Calculations on tetragonal Na₂BeGeO₄ in #82 with r2SCAN0 yield a volume of 10.9 Å^3/atom.
With DFT-PBEsol, we obtain for WTi3O8 in Immm (+2.4% biaxial strain in the (001) plane) (remark: doubtful) a volume of 11.0 Å^3/atom.
With DFT-PBEsol, we obtain for tetragonal MgGa₂Te₄ (magnesium gallium telluride) in #111 a volume of 31.4 Å^3/atom.
Calculations on tetragonal FePt₂ intermetallic in #141 (moments aligned ferromagnetically) with DFT-PBEsol yield a magnetization M of 1.20 μB per atom.
Calculations on triclinic C₂₀H₁₀I₈O₄ in #2 with SevenNet-l3i5+D3(BJ) (machine-learned potential) yield a softest optical mode frequency at q = 0 (negative if unstable) of 15.47 cm⁻¹.
Calculations on NaPbHfNbO6 in F-43m with DFT (LDA) (remark: doubtful: it includes the strain energy of another functional's geometry) yield a ΔHf of -2.83 eV atom⁻¹.
Calculations on monoclinic ordered Bi₂S₁.₅Te₁.₅ in #8 (biaxial ε∥ = +3%, (0001) plane) with PET-OMat-S+D3(BJ) (machine-learned potential) yield a volume of 29.8 Å^3/atom.
With EAM (force field), we obtain for tetragonal Ta₄Mo₃ intermetallic in #139 an elastic stiffness constant C44 of 96.15 GPa, a Hill-averaged Poisson ratio of 0.327, a longitudinal sound velocity vl (polycrystalline) of 4.775 km s⁻¹, a polycrystalline transverse sound velocity of 2.423 km s⁻¹ and a Debye temperature derived from elastic moduli of 315.0 K.
Calculations on monoclinic TiZrGeSi₃ in #5 (+1.2% [001] uniaxial strain) with DFT-PBEsol yield a density of states N(E) averaged over approximately EF ± 0.2 eV of 0.361 states/eV per atom, a strain energy of 1.809 meV atom⁻¹ and a longitudinal stress in uniaxial tension (+) or compression (−) of 3.337 GPa.
Calculations on tetragonal Ta₃Al intermetallic in #123 with r2SCAN+rVV10 yield a volume of 17.3 Å^3/atom.
With SevenNet-l3i5 (machine-learned potential), we obtain for tetragonal CuBaPS₄ in #82 a volume of 26.8 Å^3/atom.
With mBJ, we obtain for Cs2NaMnH6 in P-3m1 an electron band mass of 2.62 m_e.
Calculations on Ta7Ni in Im-3m with BEEF-vdW yield a volume of 17.5 Å^3/atom.
Calculations on monoclinic As₂STe₂ in #10 with PBEsol+D3(BJ) (remark: doubtful: it includes the strain energy of another functional's geometry) yield a ΔHf of -0.04 eV atom⁻¹.
With mTASK, we obtain for trigonal InSnO₃ (indium tin oxide) in #162 an electron band mass of 0.24 m_e.
Calculations on monoclinic SnSi₄O₉ in #5 (under 3 GPa) with hybrid DFT (HSE06) yield a volume of 10.9 Å^3/atom.
With DFT-PBEsol, we obtain for orthorhombic VLuPO in #51 a ΔHf of -1.63 eV atom⁻¹.
With hybrid DFT (HSE06), we obtain for orthorhombic TaVB₄ (tantalum vanadium boride) in #51 (remark: without LO-TO splitting) a highest phonon wavenumber at q = 0 (without LO–TO splitting) of 966 cm⁻¹.
With DFT-PBEsol, we obtain for Cs3H2F in Cmmm a ΔHf of -1.02 eV atom⁻¹.
Calculations on hexagonal ordered Hf₂Te₀.₅S₀.₅ in #187 (ordered, space group P6̄m2, 0% unlike pairs) with PET-OMAD-S (machine-learned potential) yield a volume of 20.9 Å^3/atom.
With PET-OMAD-S (machine-learned potential), we obtain for BiTeS in C2/m a volume of 29.7 Å^3/atom.
With r2SCAN+D3(BJ), we obtain for triclinic C₁₄H₁₂Cl₆Si₂ in #2 (under 0.5 GPa) (remark: doubtful) an electron band mass of 2.36 m_e.
Calculations on tetragonal CrPt₇ intermetallic in #139 (+3% [001] uniaxial strain) with DFT (r2SCAN) yield an average lateral strain of -1.032 %.
Calculations on monoclinic MoFe₃B₄ (molybdenum iron boride) in #9 with MACE-MPA-0 (machine-learned potential) yield a bulk elastic modulus of 244 GPa.
Calculations on Ca4HgSe5 in R-3m with DFT-PBEsol yield a hole effective mass (harmonic mean over directions) of 0.422 m_e.
With DFT (r2SCAN), we obtain for tetragonal Co₄IrAl₅ intermetallic in #123 a ρ_calc of 7.930 g/cm^3, a mean nearest-neighbour (NN) spacing of 2.471 Å, an a of 2.883 Å, a unit-cell parameter c of 14.18 Å and an avg. NN distance at the Ir site (12 neighbors) of 2.672 Å.
With sX-LDA, we obtain for orthorhombic TiMoZrHfO₈ in #16 (-0.8% [010] uniaxial strain) a magnetization M of 0.17 μB per atom.
Calculations on monoclinic WAu₂Ni₂ intermetallic in #12 with OFR2 (remark: doubtful: it includes the strain energy of another functional's geometry) yield a ΔHf of 0.15 eV atom⁻¹.
With DFT (r2SCAN), we obtain for monoclinic In₃Ga₂AlP₆ (indium gallium aluminum phosphide) in #6 a shortest Al–neighbor distance in the first coordination shell of 2.351 Å and a d_max from Al to its first coordination shell of 2.401 Å.
With hybrid DFT (HSE06), we obtain for MgMnSe2 in P4/mmm (at 2.5 GPa) (remark: not the ground state) a volume of 19.8 Å^3/atom.
With r2SCAN+rVV10, we obtain for Cr2Se2ClI in Pmm2 a hole effective mass (harmonic mean over directions) of 0.397 m_e and a largest atomic spin magnetic moment of 3.149 μ_B.
Calculations on tetragonal CaRhFeGe₂ (calcium rhodium iron germanide) in #119 with PET-OMat-S (machine-learned potential) yield a bulk elastic modulus of 105 GPa.